## gas-phase EI fragmentation BClI + e⁻ → [BI]⁺ + Cl + 2e⁻
PBE0-D3(BJ)//ωB97X-D3(BJ) results
remark: not checked against measurements
Eth (thermochemical, 0 K): 13.05 eV

## loss of F⁻ from CHF2Cl on gas-phase electron attachment to leave neutral CHFCl
CCSD(T)//ωB97X-D3(BJ) results
remark: not checked against measurements
Eth (thermochemical, 0 K): 1.70 eV